Calculated properties

G0W0@ωB97X-D3(BJ)//ωB97X-D3(BJ) predicts that gaseous LaH(OEt)2 (name: diethoxohydridolanthanum) (remark: not checked against measurements) has a binding energy of occupied level 7 (counted from the highest, with levels of like energy grouped) of 14.8 eV, a binding energy of occupied level 8 (counted from the highest, with levels of like energy grouped) of 15.1 eV, a binding energy of occupied level 9 (counted from the highest, with levels of like energy grouped) of 15.6 eV, a binding energy of occupied level 10 (counted from the highest, with levels of like energy grouped) of 19.6 eV, a binding energy of occupied level 11 (counted from the highest, with levels of like energy grouped) of 23.2 eV and a binding energy of occupied level 12 (counted from the highest, with levels of like energy grouped) of 25.3 eV.

G0W0@ωB97X-D3(BJ)//ωB97X-D3(BJ) predicts that gaseous MoO2(NEtMe) (name: (ethylmethylamido)dioxomolybdenum) (remark: not checked against measurements) has a binding energy of occupied level 7 (counted from the highest, with levels of like energy grouped) of 13.0 eV, a binding energy of occupied level 8 (counted from the highest, with levels of like energy grouped) of 13.1 eV, a binding energy of occupied level 9 (counted from the highest, with levels of like energy grouped) of 13.2 eV, a binding energy of occupied level 10 (counted from the highest, with levels of like energy grouped) of 13.3 eV, a binding energy of occupied level 11 (counted from the highest, with levels of like energy grouped) of 13.5 eV and a binding energy of occupied level 12 (counted from the highest, with levels of like energy grouped) of 13.7 eV.

G0W0@ωB97X-D3(BJ)//ωB97X-D3(BJ) predicts that gaseous ZrCl3(OCH2CF3) (name: trichloro(2,2,2-trifluoroethoxo)zirconium) (remark: not checked against measurements) has a binding energy of occupied level 7 (counted from the highest, with levels of like energy grouped) of 13.3 eV, a binding energy of occupied level 8 (counted from the highest, with levels of like energy grouped) of 13.4 eV, a binding energy of occupied level 9 (counted from the highest, with levels of like energy grouped) of 15.3 eV, a binding energy of occupied level 10 (counted from the highest, with levels of like energy grouped) of 15.8 eV, a binding energy of occupied level 11 (counted from the highest, with levels of like energy grouped) of 16.1 eV and a binding energy of occupied level 12 (counted from the highest, with levels of like energy grouped) of 17.1 eV.

G0W0@ωB97X-D3(BJ)//ωB97X-D3(BJ) gives gaseous Ru(C2H4)(CO) (name: carbonyl(ethylene)ruthenium) (remark: not checked against measurements; a ground state's spin is unsure) a binding energy of occupied level 7 (counted from the highest, with levels of like energy grouped) of 14.3 eV, a binding energy of occupied level 8 (counted from the highest, with levels of like energy grouped) of 14.5 eV, a binding energy of occupied level 9 (counted from the highest, with levels of like energy grouped) of 14.7 eV, a binding energy of occupied level 10 (counted from the highest, with levels of like energy grouped) of 15.8 eV, a binding energy of occupied level 11 (counted from the highest, with levels of like energy grouped) of 17.9 eV and a binding energy of occupied level 12 (counted from the highest, with levels of like energy grouped) of 19.2 eV.

G0W0@ωB97X-D3(BJ)//ωB97X-D3(BJ) predicts that gaseous WF5(NHMe) (name: pentafluoro(methylamido)tungsten) (remark: not checked against measurements) has a binding energy of occupied level 7 (counted from the highest, with levels of like energy grouped) of 15.9 eV, a binding energy of occupied level 8 (counted from the highest, with levels of like energy grouped) of 16.0 eV, a binding energy of occupied level 9 (counted from the highest, with levels of like energy grouped) of 16.3 eV, a binding energy of occupied level 10 (counted from the highest, with levels of like energy grouped) of 16.3 eV, a binding energy of occupied level 11 (counted from the highest, with levels of like energy grouped) of 17.1 eV and a binding energy of occupied level 12 (counted from the highest, with levels of like energy grouped) of 17.3 eV.

G0W0@ωB97X-D3(BJ)//ωB97X-D3(BJ) predicts that gaseous TaClBr2 (name: dibromochlorotantalum) (remark: not checked against measurements; a ground state's spin is unsure) has a binding energy of occupied level 7 (counted from the highest, with levels of like energy grouped) of 12.2 eV, a binding energy of occupied level 8 (counted from the highest, with levels of like energy grouped) of 12.7 eV, a binding energy of occupied level 9 (counted from the highest, with levels of like energy grouped) of 13.1 eV, a binding energy of occupied level 10 (counted from the highest, with levels of like energy grouped) of 14.3 eV, a binding energy of occupied level 11 (counted from the highest, with levels of like energy grouped) of 23.9 eV and a binding energy of occupied level 12 (counted from the highest, with levels of like energy grouped) of 25.4 eV.

G0W0@ωB97X-D3(BJ)//ωB97X-D3(BJ) predicts that gaseous TaCl2(NMe2) (name: dichloro(dimethylamido)tantalum) (remark: not checked against measurements; a ground state's spin is unsure; spin-contaminated) has a binding energy of occupied level 7 (counted from the highest, with levels of like energy grouped) of 13.2 eV, a binding energy of occupied level 8 (counted from the highest, with levels of like energy grouped) of 13.6 eV, a binding energy of occupied level 9 (counted from the highest, with levels of like energy grouped) of 14.1 eV, a binding energy of occupied level 10 (counted from the highest, with levels of like energy grouped) of 14.8 eV, a binding energy of occupied level 11 (counted from the highest, with levels of like energy grouped) of 16.1 eV and a binding energy of occupied level 12 (counted from the highest, with levels of like energy grouped) of 16.4 eV.